amorphous InGaZnO4 of low density (5.24 g/cm³), O atom (neighbours Ga at 1.93 Å (which has 5 O), Zn at 1.97 Å (4 O), In at 2.18 Å (5 O), In at 2.34 Å (4 O); 4.65 Å from the defect) at an O vacancy holding one H (charge 0; as H on metal; the missing O was bonded to 1 In, 1 Ga and 1 Zn; nearest metals Ga at 1.7 Å, Zn at 1.9 Å, Zn at 2.9 Å, In at 3.1 Å and In at 3.6 Å) by HSE06 on r2SCAN geometries (remark: a learned potential made the glass; it may ionize in a larger cell) → N_s↑ − N_s↓ in the atom's PAW sphere 0.007 electrons, p-projected spin density integrated over the atomic PAW sphere 0.038 electrons